Crystal, Case, Functional, Remark, "log10 of the net turnover frequency in s⁻¹ at 150 °C, neglecting competing reactions", "log10 of the net turnover frequency in s⁻¹ at 250 °C, neglecting competing reactions", "log10 of the net turnover frequency in s⁻¹ at 350 °C, neglecting competing reactions"
"methylated amorphous SiO2 (a model of SiOCH), with 2.8 Si-CH3 and 1.4 OH per nm²", "reaction [C4H11O3Si]* + Ru(tmm)(CO)3 → [C4H11O3Si]Ru(tmm)(CO)2* + CO (Ru(tmm)(CO)3 = tricarbonyl(trimethylenemethane)ruthenium) at a full inhibitor layer of butyltrihydroxysilane (bound by Si(nBu)(OH)3 → SiC4H11O3* + H*; 2.8 per nm²), less one molecule per cell,, 1.45 nm² cell, gas at 10 Pa", transition-state theory on HSE06-D3(BJ)//r2SCAN+rVV10, not checked against measurements; an unconfirmed saddle; one patch of a glass that a learned potential made; the slab may have a lower form; with estimated vibrations, -16.2, -13.2, -11.1